TiGeO4 [I41md]; LDA; ΔHf: -2.7 eV atom⁻¹
Ti3MoSi2C6 [C2]; r2SCAN; ΔHf: -0.1 eV atom⁻¹